Calculated properties

Within DD-PBE0 on HSE06 geometries, a C-for-B substitution paired with a C-for-N substitution in hexagonal BN (at the measured lattice, charge -1, spin 1/2, about C2v symmetry, nucleus: B with 3 N at 1.44 to 1.46 Å, 2.49 Å from the atom with the most spin, mean of 2 alike) is found to have an isotropic ¹¹B hyperfine coupling a of 2.60 MHz, an axial ¹¹B hyperfine coupling b (A∥ = a + 2b) of 1.74 MHz, a quadrupole coupling eQVzz/h of ¹¹B of 3.41 MHz and a net spin on the atom (in its Voronoi cell) of 0.031 electrons.